First-principles data

La$_{6}$IrO$_{12}$ [No. 148] by DFT-r2SCAN -> vibrational Helmholtz free energy at 50 K 52 meV/atom, vibrational Helmholtz free energy at 100 K 50 meV/atom, vibrational Helmholtz free energy at 200 K 38 meV/atom, vibrational Helmholtz free energy at 298 K 18 meV/atom, vibrational Helmholtz free energy at 600 K -85 meV/atom, vibrational Helmholtz free energy at 1000 K -277 meV/atom
Na$_{3}$LiWO$_{5}$ [No. 2] by DFT-r2SCAN -> vibrational Helmholtz free energy at 50 K 64 meV/atom, vibrational Helmholtz free energy at 100 K 62 meV/atom, vibrational Helmholtz free energy at 200 K 53 meV/atom, vibrational Helmholtz free energy at 298 K 37 meV/atom, vibrational Helmholtz free energy at 600 K -50 meV/atom, vibrational Helmholtz free energy at 1000 K -221 meV/atom
WCo$_{3}$ [No. 59] by DFT-r2SCAN -> vibrational Helmholtz free energy at 50 K 37 meV/atom, vibrational Helmholtz free energy at 100 K 35 meV/atom, vibrational Helmholtz free energy at 200 K 20 meV/atom, vibrational Helmholtz free energy at 298 K -4 meV/atom, vibrational Helmholtz free energy at 600 K -122 meV/atom, vibrational Helmholtz free energy at 1000 K -337 meV/atom
LaGaOS$_{2}$ [No. 29] by DFT-r2SCAN -> vibrational Helmholtz free energy at 50 K 43 meV/atom, vibrational Helmholtz free energy at 100 K 40 meV/atom, vibrational Helmholtz free energy at 200 K 26 meV/atom, vibrational Helmholtz free energy at 298 K 1 meV/atom, vibrational Helmholtz free energy at 600 K -114 meV/atom, vibrational Helmholtz free energy at 1000 K -324 meV/atom
Bi$_{2}$GeSe$_{4}$ [No. 166] by r²SCAN+rVV10 -> vibrational Helmholtz free energy at 50 K 17 meV/atom, vibrational Helmholtz free energy at 100 K 9 meV/atom, vibrational Helmholtz free energy at 200 K -21 meV/atom, vibrational Helmholtz free energy at 298 K -63 meV/atom, vibrational Helmholtz free energy at 600 K -237 meV/atom, vibrational Helmholtz free energy at 1000 K -527 meV/atom
SrTb$_{2}$S$_{4}$ [No. 62] by DFT-r2SCAN -> vibrational Helmholtz free energy at 50 K 32 meV/atom, vibrational Helmholtz free energy at 100 K 28 meV/atom, vibrational Helmholtz free energy at 200 K 9 meV/atom, vibrational Helmholtz free energy at 298 K -21 meV/atom, vibrational Helmholtz free energy at 600 K -155 meV/atom, vibrational Helmholtz free energy at 1000 K -391 meV/atom
RbCdPO$_{4}$ [No. 11] by DFT-r2SCAN -> vibrational Helmholtz free energy at 50 K 71 meV/atom, vibrational Helmholtz free energy at 100 K 68 meV/atom, vibrational Helmholtz free energy at 200 K 54 meV/atom, vibrational Helmholtz free energy at 298 K 32 meV/atom, vibrational Helmholtz free energy at 600 K -70 meV/atom, vibrational Helmholtz free energy at 1000 K -259 meV/atom
CuMg$_{2}$InSe$_{4}$ [No. 8] by r²SCAN+rVV10 -> vibrational Helmholtz free energy at 50 K 29 meV/atom, vibrational Helmholtz free energy at 100 K 24 meV/atom, vibrational Helmholtz free energy at 200 K 2 meV/atom, vibrational Helmholtz free energy at 298 K -31 meV/atom, vibrational Helmholtz free energy at 600 K -175 meV/atom, vibrational Helmholtz free energy at 1000 K -424 meV/atom
SnNb$_{2}$O$_{6}$ [No. 160] by DFT-r2SCAN -> vibrational Helmholtz free energy at 50 K 63 meV/atom, vibrational Helmholtz free energy at 100 K 61 meV/atom, vibrational Helmholtz free energy at 200 K 50 meV/atom, vibrational Helmholtz free energy at 298 K 31 meV/atom, vibrational Helmholtz free energy at 600 K -63 meV/atom, vibrational Helmholtz free energy at 1000 K -243 meV/atom
Mg$_{2}$SiSe$_{4}$ [No. 121] by r²SCAN+rVV10 -> vibrational Helmholtz free energy at 50 K 37 meV/atom, vibrational Helmholtz free energy at 100 K 32 meV/atom, vibrational Helmholtz free energy at 200 K 13 meV/atom, vibrational Helmholtz free energy at 298 K -16 meV/atom, vibrational Helmholtz free energy at 600 K -147 meV/atom, vibrational Helmholtz free energy at 1000 K -379 meV/atom
β-SrNH by DFT-r2SCAN -> vibrational Helmholtz free energy at 50 K 118 meV/atom, vibrational Helmholtz free energy at 100 K 116 meV/atom, vibrational Helmholtz free energy at 200 K 104 meV/atom, vibrational Helmholtz free energy at 298 K 85 meV/atom, vibrational Helmholtz free energy at 600 K -8 meV/atom, vibrational Helmholtz free energy at 1000 K -181 meV/atom
Hg$_{2}$BeTe$_{3}$ [No. 36] by r²SCAN+rVV10 -> vibrational Helmholtz free energy at 50 K 25 meV/atom, vibrational Helmholtz free energy at 100 K 16 meV/atom, vibrational Helmholtz free energy at 200 K -14 meV/atom, vibrational Helmholtz free energy at 298 K -55 meV/atom, vibrational Helmholtz free energy at 600 K -223 meV/atom, vibrational Helmholtz free energy at 1000 K -505 meV/atom
Rb$_{2}$NiF$_{6}$ [No. 225] by r²SCAN+U -> vibrational Helmholtz free energy at 50 K 50 meV/atom, vibrational Helmholtz free energy at 100 K 46 meV/atom, vibrational Helmholtz free energy at 200 K 29 meV/atom, vibrational Helmholtz free energy at 298 K 4 meV/atom, vibrational Helmholtz free energy at 600 K -113 meV/atom, vibrational Helmholtz free energy at 1000 K -324 meV/atom
Si$_{5}$H$_{8}$Cl$_{4}$ [No. 82] by r²SCAN+rVV10 -> vibrational Helmholtz free energy at 50 K 129 meV/atom, vibrational Helmholtz free energy at 100 K 126 meV/atom, vibrational Helmholtz free energy at 200 K 115 meV/atom, vibrational Helmholtz free energy at 298 K 99 meV/atom, vibrational Helmholtz free energy at 600 K 19 meV/atom, vibrational Helmholtz free energy at 1000 K -133 meV/atom
SrTeO$_{4}$ [No. 60] by DFT-r2SCAN -> vibrational Helmholtz free energy at 50 K 67 meV/atom, vibrational Helmholtz free energy at 100 K 65 meV/atom, vibrational Helmholtz free energy at 200 K 54 meV/atom, vibrational Helmholtz free energy at 298 K 36 meV/atom, vibrational Helmholtz free energy at 600 K -55 meV/atom, vibrational Helmholtz free energy at 1000 K -230 meV/atom
Al2Te5 [I4/m] by r²SCAN+rVV10 -> vibrational Helmholtz free energy at 50 K 26 meV/atom, vibrational Helmholtz free energy at 100 K 20 meV/atom, vibrational Helmholtz free energy at 200 K -6 meV/atom, vibrational Helmholtz free energy at 298 K -42 meV/atom, vibrational Helmholtz free energy at 600 K -197 meV/atom, vibrational Helmholtz free energy at 1000 K -461 meV/atom